Calculations on antipolar orthorhombic (Pbca) ZrO2 with Ge on 6.25% of the cation sites (clamped to the polar phase's (001) plane at -2% biaxial strain, in its own lowest orientation, one quasi-random Zr30Ge2O64 cell) with LDA (remark: not checked against measurements) yield an energy above the polar Pca2_1 film of -11.0 meV per formula unit.

Calculations on antipolar o-ZrO$_2$ (Pbca) with Ce substituted at 6.25% of the cation sites (Zr$_{30}$Ce$_2$O$_{64}$ SQS supercell, one configuration, matched to the polar phase's (001) plane at 0% biaxial strain, own lowest-energy orientation) with r2SCAN (remark: not checked against measurements) yield an energy above the polar Pca2_1 film of -4.5 meV per formula unit.

With r2SCAN, we obtain for tetragonal (P42/nmc) ZrO2 with Ba on 3.12% of the cation sites and compensating vacancies on 1.56% of the O sites (clamped to the polar phase's (001) plane at +1% biaxial strain, in its own lowest orientation, one quasi-random Zr31BaO63 cell) (remark: the same calculation in r2SCAN+rVV10 missed its lab check; the tetragonal cell is distorted, and is tetragonal only on average) an energy above the polar Pca2_1 film of 26.9 meV per formula unit.

With LDA, we obtain for polar orthorhombic (Pca21) Hf$_{0.5}$Zr$_{0.5}$O$_2$ with Sc on 6.25% of the cation sites and compensating vacancies on 1.56% of the O sites (Hf$_{15}$Zr$_{15}$Sc$_2$O$_{63}$ SQS supercell, one configuration, matched to the polar phase's (001) plane at +2% biaxial strain, own lowest-energy orientation) (remark: not checked against measurements) an energy above the polar Pca2_1 film of -13.1 meV per formula unit.

With LDA, we obtain for polar orthorhombic (Pca21) HfO2 with Ce on 6.25% of the cation sites (clamped to the polar phase's (111) plane at -1% biaxial strain, in its own lowest orientation, one quasi-random Hf30Ce2O64 cell) (remark: not checked against measurements) an energy above the polar Pca2_1 film of 0.0 meV per formula unit.

With HSE06 on r2SCAN+rVV10 geometries, we obtain for P21/c ZrO$_2$ with 6.25% of the cations replaced by Si (Zr$_{30}$Si$_2$O$_{64}$ SQS supercell, one configuration, matched to the polar phase's (001) plane at -1% biaxial strain, own lowest-energy orientation) (remark: not checked against measurements; the monoclinic phase is strongly distorted) an energy above the polar Pca2_1 film of -45.3 meV per formula unit.

Calculations on t-phase HfO$_2$ (space group P42/nmc) (coherent with the (101) plane of the polar phase at -2% biaxial strain, in its own most stable orientation) with LDA (remark: the same calculation in r2SCAN+rVV10 missed its lab check) yield an energy above the polar Pca2_1 film of 69.4 meV per formula unit.

With LDA, we obtain for orthorhombic antipolar HfO$_2$ (space group No. 61, Pbca) containing magnesium on 3.12% of its cation sites and charge-balancing oxygen vacancies on 1.56% of its O sites (Hf$_{31}$MgO$_{63}$ SQS supercell, one configuration, matched to the polar phase's (111) plane at -2% biaxial strain, own lowest-energy orientation) (remark: not checked against measurements) an energy above the polar Pca2_1 film of -21.8 meV per formula unit.

Calculations on Hf$_{0.5}$Zr$_{0.5}$O$_2$ in the tetragonal P42/nmc structure with Mg replacing 3.12% of the cations, charge-balanced by vacancies on 1.56% of the O sites (Zr$_{16}$Hf$_{15}$MgO$_{63}$ SQS supercell, one configuration, matched to the polar phase's (111) plane at -1% biaxial strain, own lowest-energy orientation) with LDA (remark: the same calculation in r2SCAN+rVV10 missed its lab check; the tetragonal cell is distorted, and is tetragonal only on average) yield an energy above the polar Pca2_1 film of 21.0 meV per formula unit.

With RPA@r2SCAN on r2SCAN+rVV10 geometries, we obtain for t-phase ZrO$_2$ (space group P42/nmc) (coherent with the (001) plane of the polar phase at -2% biaxial strain, in its own most stable orientation) (remark: the same calculation in r2SCAN+rVV10 missed its lab check) an energy above the polar Pca2_1 film of 14.2 meV per formula unit.

Calculations on O-deficient, Y-doped monoclinic ZrO$_2$ (P21/c), 6.25% of cation sites holding Y and 1.56% of O sites empty for charge neutrality (Zr$_{30}$Y$_2$O$_{63}$ SQS supercell, one configuration, matched to the polar phase's (001) plane at +1% biaxial strain, own lowest-energy orientation) with r2SCAN (remark: not checked against measurements) yield an energy above the polar Pca2_1 film of -37.0 meV per formula unit.

With LDA, we obtain for antipolar orthorhombic Pbca Hf$_{0.5}$Zr$_{0.5}$O$_2$ (Hf$_{16}$Zr$_{16}$O$_{64}$ SQS supercell, one configuration, matched to the polar phase's (111) plane at -1% biaxial strain, own lowest-energy orientation) (remark: not checked against measurements) an energy above the polar Pca2_1 film of -18.5 meV per formula unit.

With PBEsol, we obtain for monoclinic (P21/c) Hf0.5Zr0.5O2 with Ce on 6.25% of the cation sites (clamped to the polar phase's (111) plane at +2% biaxial strain, in its own lowest orientation, one quasi-random Hf15Zr15Ce2O64 cell) (remark: not checked against measurements) an energy above the polar Pca2_1 film of -12.6 meV per formula unit.

Calculations on HfO$_2$ in the tetragonal P42/nmc structure with Al replacing 6.25% of the cations, charge-balanced by vacancies on 1.56% of the O sites (Hf$_{30}$Al$_2$O$_{63}$ SQS supercell, one configuration, matched to the polar phase's (111) plane at -1% biaxial strain, own lowest-energy orientation) with PBEsol (remark: the same calculation in r2SCAN+rVV10 missed its lab check; the tetragonal cell is distorted, and is tetragonal only on average) yield an energy above the polar Pca2_1 film of 12.6 meV per formula unit.

With r2SCAN, we obtain for orthorhombic antipolar ZrO$_2$ (space group No. 61, Pbca) containing scandium on 6.25% of its cation sites and charge-balancing oxygen vacancies on 1.56% of its O sites (Zr$_{30}$Sc$_2$O$_{63}$ SQS supercell, one configuration, matched to the polar phase's (001) plane at -1% biaxial strain, own lowest-energy orientation) (remark: not checked against measurements) an energy above the polar Pca2_1 film of -12.1 meV per formula unit.

Calculations on orthorhombic antipolar ZrO$_2$ (space group No. 61, Pbca) containing magnesium on 3.12% of its cation sites and charge-balancing oxygen vacancies on 1.56% of its O sites (Zr$_{31}$MgO$_{63}$ SQS supercell, one configuration, matched to the polar phase's (111) plane at +2% biaxial strain, own lowest-energy orientation) with r2SCAN (remark: not checked against measurements) yield an energy above the polar Pca2_1 film of 7.4 meV per formula unit.